DFT results

| Crystal | Symmetry | System | Method | Remark | Result |
|---|---|---|---|---|---|
| Ba2SrCaO4 | P4/mmm | - | LDA (VWN) | doubtful: it includes the strain energy of another functional's geometry | mixing enthalpy with respect to Pm$\bar{3}$m Sr$_3$CaO$_4$ and Pm$\bar{3}$m Ba$_3$CaO$_4$ 33.30 meV/atom |
| PbCdZn$_2$Se$_4$ | I$\bar{4}$, No. 82 | (100) surface, 15.3 Å film | r2SCAN | - | ionization energy 5.46 eV |
| ordered Ba$_{0.5}$Ca$_{0.5}$IrO$_4$ | C2, No. 5 | - | PBEsol | doubtful: the cell and its end members may not have kept one structure | mixing enthalpy with respect to C2/c BaIrO$_4$ and C2/c CaIrO$_4$ 11.05 meV/atom |
| FeSi$_2$ | P4/mmm, No. 123 | - | PBEsol+DMFT | - | largest screened d-shell local moment in the paramagnetic phase 0.173 Bohr magnetons; instantaneous d-shell moment (maximum over sites) 1.572 Bohr magnetons; QP mass enhancement 1.334 |
| K3LaBr6 | R-3 | (11-20) surface, 8.2 Å film | HSE06 | - | calculated smallest direct gap 5.277 eV |
| Ge$_6$SSe$_3$Te$_2$ | P1, No. 1 | Sb$_{\mathrm{Te}}$ center (site 2 of 2), 1 in 8 | r2SCAN | doubtful: it relaxed to a cell whose proportions differ from the given one's by over 8% | substitution energy E$_{sub}$ 0.60 eV |
| Sr5CaZn4 | P4/mmm | (110) surface, 10.9 Å film | HSE06 | - | DOS within ~0.2 eV of E$_F$ 0.833 states/eV per atom |
| Be$_2$ZnTe$_3$ | Cc, No. 9 | - | r2SCAN+rVV10 | - | formation energy from the elements -0.48 eV atom⁻¹ |
| ordered BaSe$_{0.5}$Te$_{0.5}$ | Pmmn, No. 59 | - | SCAN | - | calculated energy gap 2.02 eV |
| Hf$_3$P | I$\bar{4}$, No. 82 | (100) surface, 10.6 Å film | r2SCAN | - | work function φ 3.45 eV |
| Hf$_2$V$_3$Pt | R$\bar{3}$m, No. 166 | Pd$_{\mathrm{Pt}}$ center, 1 in 4 | r2SCAN | - | DOS within ~0.4 eV of E$_F$ 0.823 states/eV per atom |
| WFePd$_6$ | P4/mmm, No. 123 | neutral V$_{\mathrm{Pd}}$ center (next to 4 Fe and 8 Pd), 32-atom cell | r2SCAN | - | mean radial shift ⟨Δr⟩ of the defect's first neighbours (negative if inward) -0.029 Å; maximum change in position of a host atom 0.030 Å |
| wollastonite-type CaGeO$_3$ | - | Cd$_{\mathrm{Ge}}$ center (site 2 of 3), 1 in 6 | r2SCAN | - | calculated maximum gap around the Fermi energy 2.328 eV; calculated HOMO-LUMO gap 0.773 eV |
| NbRu$_3$ | P6$_3$/mmc, No. 194 | (0001) surface, 6.5 Å film | rMS-RPBEl | doubtful: it includes the strain energy of another functional's geometry | γ$_{surf}$ 2.41 J m-2 |
| Ti4C2AsP | P-6m2 | - | PET-OMat-S (machine-learned potential) | without LO-TO splitting | ω$_{max}$(Γ) 567 cm-1 |
| Ba2Pt5Si | I4mm | - | r2SCAN+rVV10 | - | DOS within ~0.4 eV of E$_F$ 0.334 states/eV per atom |
| LaIr2SnGe | P4/nmm | In substituting for Ge, 1 in 8 | GAM | - | substitution energy E$_{sub}$ 0.98 eV |
| V2CuGa | P21/m | - | vdW-DF2 | - | DOS within ~0.2 eV of E$_F$ 0.655 states/eV per atom |
| La$_7$Bi$_3$N$_2$ | Cmmm, No. 65 | - | HISS | - | calculated energy gap 0.00 eV |
| Hf$_2$B$_3$ | Cmcm, No. 63 | (100) surface, 3.4 Å film | r2SCAN | - | average nearest-neighbor distance ⟨d$_{NN}$⟩ 2.002 Å; slab thickness between the outermost nuclei 3.029 Å; minimum interatomic distance 1.811 Å |
| ThCl4 | I41/a | (110) surface, 9.1 Å film | HSE06 | - | calculated energy gap 5.64 eV |
| Cs$_2$CaCdI$_6$ | P$\bar{3}$m1, No. 164 | (10$\bar{1}$0) surface, 7.1 Å film | GW (G0W0@r2SCAN) | - | calculated smallest direct gap 5.520 eV |
| HfTi3Ga2 | Pmc21 | neutral Ga vacancy (next to 1 Hf and 8 Ti), 24-atom cell | LDA | - | DOS within ~0.4 eV of E$_F$ 1.281 states/eV per atom |
| ordered Cd$_{0.4}$Zn$_{0.6}$S$_{0.4}$Te$_{0.6}$ | R3m, No. 160 | - | HSE06 | - | atomic volume 27.6 Å3/atom |